Q: What does r²SCAN give for the neutral Mg vacancy in PdRhMg₂ (space group Fm3̄m) (μ_Mg at the Mg-rich limit)?
A: The unrelaxed formation energy is 3.42 eV and the change of net moment is 0.0 μB.